O at an interstitial position in the asymmetric Σ33 interface between (-2 -13 5)- and (-3 -3 2)-faced bcc Mo grains, 33.6° misorientation, MLIP stability rank 18/90 (rank 1 most stable), solute coverage 0.72 atoms/nm²
functional: r²SCAN
remark: not checked against measurements
solute energy relative to that at its most favourable site in bulk Mo (negative values indicate a segregation tendency): -2.03 eV